amorphous InGaZnO<sub>4</sub> with a low mass density of 5.53 g cm⁻³, O atom (bonded to 1 In, 1 Ga and 1 Zn; 3.86 Å from the defect) at an O vacancy (charge 0; the missing O was bonded to 1 In and 2 Ga; nearest metals Ga at 1.5 Å, In at 1.7 Å, Ga at 2.5 Å, Zn at 3.3 Å and In at 3.4 Å); LAK on r2SCAN geometries (remark: such values missed their lab check; a learned potential made the glass); quadrupole coupling C_Q of ¹⁷O: 4.63 MHz